1. MgGeN2 (space group P63/mmc): r²SCAN ΔEf 0.04 eV atom⁻¹
2. Ga2RhRu (space group P4/mmm, No. 123): r²SCAN electrical resistivity at 300 K 5.6 μΩ·cm
3. In2PSb (space group R3m, No. 160): r²SCAN cell volume per atom 30.3 A^3/atom
4. AgRu5MoW (space group Amm2, No. 38): LDA density of states within about 0.2 eV of the Fermi energy 0.803 states/eV per atom
5. Ga2Ge2O7 (space group Fd-3m): r2SCAN+D3(BJ) maximum zone-centre vibrational frequency of the computational cell 909.5 cm⁻¹
6. La3SrBa2N3O3 (space group Cm, No. 8): r2SCAN+D3(BJ) orientationally averaged effective hole mass (harmonic average) 1.097 m₀, maximum zone-centre vibrational frequency of the computational cell 461.7 cm⁻¹, formation energy referenced to the R3m phases of BaLaNO and SrLaNO 4.149 meV atom⁻¹
7. AlAg5 (space group P4/mmm, No. 123): AM05 cell volume per atom 16.4 A^3/atom
8. Cd3In2GaP3Se3 (space group Cm), +0.8% biaxial strain in the (010) plane: r2SCAN+D3(BJ) calculated Eg 0.90 eV